CsCl-type CsI, at p = 8 GPa by DFT (PBEsol) → mean electron mass 0.41 m_e; vs experimental value: CsI (CsCl type, Pm-3m) at ambient pressure: electron mass 0.42 m_e (band mass, not polaron mass)